{"formula": "α-Si3N4", "sg": "P31c", "xc": "r²SCAN", "hole effective mass mh* harmonically averaged over directions [m_0]": 1.387}
{"formula": "K2SbNbO6", "sg": "Pmm2, orthorhombic", "case": "biaxial ε∥ = -3%, (100) plane", "xc": "PBEsol", "remark": "doubtful", "hole effective mass mh* harmonically averaged over directions [m_0]": 1.151}
{"formula": "PbCdSnH2", "sg": "P3m1", "xc": "r²SCAN", "hole effective mass mh* harmonically averaged over directions [m_0]": 0.765}
{"formula": "Al2S2Te", "sg": "I41md, tetragonal", "xc": "r²SCAN", "hole effective mass mh* harmonically averaged over directions [m_0]": 1.757}
{"formula": "SrSc2ZrO6", "sg": "R32", "xc": "r²SCAN", "hole effective mass mh* harmonically averaged over directions [m_0]": 0.900}
{"formula": "GeSnO3", "sg": "Amm2, orthorhombic", "xc": "PBE", "hole effective mass mh* harmonically averaged over directions [m_0]": 1.775}
{"formula": "β-GeBr4", "case": "external pressure of 3 GPa", "xc": "revTPSS", "remark": "doubtful", "hole effective mass mh* harmonically averaged over directions [m_0]": 0.906}
{"formula": "HgBe3S2Se2", "sg": "Pmm2", "case": "-1% biaxial strain in the (010) plane", "xc": "PBEsol+D3(BJ)", "remark": "doubtful", "hole effective mass mh* harmonically averaged over directions [m_0]": 0.625}
{"formula": "CdZnS2", "sg": "P-4m2", "case": "on the lattice of CdZnSe2", "xc": "PBE+D4+SOC", "hole effective mass mh* harmonically averaged over directions [m_0]": 0.328}
{"formula": "bismuth selenide Bi2Se3", "sg": "Pnma, orthorhombic", "case": "biaxial ε∥ = +2%, (100) plane", "xc": "PBE+D3(BJ)", "remark": "doubtful", "hole effective mass mh* harmonically averaged over directions [m_0]": 0.408, "measured": "unstrained Bi2Se3 (R-3m): hole mass = 0.25 m_e (cyclotron mass, B perpendicular to c)"}
{"formula": "Cs2InTlH6", "sg": "Fm-3m", "xc": "r²SCAN", "hole effective mass mh* harmonically averaged over directions [m_0]": 0.236}
{"formula": "indium gallium aluminum oxide In2GaAlO6", "sg": "R3, rhombohedral", "case": "external pressure of 4 GPa", "xc": "PBE+D3", "hole effective mass mh* harmonically averaged over directions [m_0]": 1.961}
{"formula": "thallium rubidium hydride TlRbH2", "sg": "P4/mmm, tetragonal", "xc": "PBE", "hole effective mass mh* harmonically averaged over directions [m_0]": 0.429, "polycrystalline shear modulus in the Voigt-Reuss-Hill approximation [GPa]": 6.92, "Young's modulus E in the Hill approximation [GPa]": 18.46, "C11 [GPa]": 50.48, "C12 [GPa]": 2.95}
{"formula": "scandium yttrium oxide ScYO3", "sg": "P63/mmc, hexagonal", "case": "external pressure of 6 GPa", "xc": "PBE", "remark": "doubtful", "hole effective mass mh* harmonically averaged over directions [m_0]": 2.215}
{"formula": "α-B", "sg": "R-3m, rhombohedral", "case": "biaxial ε∥ = -1.6%, (10-10) plane", "xc": "PBEsol", "hole effective mass mh* harmonically averaged over directions [m_0]": 0.273, "total energy per atom referenced to zero strain [meV/atom]": 6.806, "average in-plane normal stress (+ tensile, − compressive) [GPa]": -9.669, "measured": "unstrained B (β-rhombohedral, R-3m): hole mass = 1.8 m_e"}
{"formula": "B4N3P", "sg": "Amm2, orthorhombic", "xc": "GFN1-xTB (tight binding)", "remark": "doubtful: the gap is so narrow that the bands may be inverted", "hole effective mass mh* harmonically averaged over directions [m_0]": 0.571}